| Compound | Case | Theory | Mean distance from P to 3 C neighbours (for the defect's P) [Å] |
|---|---|---|---|
| 3C-SiC | P_{Si}-Vac_{C} associate, 3C polytype, charge +2, C3v symmetry | RPBE at r²SCAN's lattice | 1.830 |